{"formula": "InMgCuTe₃", "sg": "I4̄2d, tetragonal", "xc": "r²SCAN+rVV10", "volume per atom [Å3/atom]": 31.0}